Calculated properties

PBEsol run on AgAl5 (C2/m, monoclinic) finished: N(E) within ~0.4 eV of EF = 0.356 states/eV per atom
AM05 run on Ga2AlInO6 (Cm, monoclinic) finished: computed VBM–CBM gap = 2.1 eV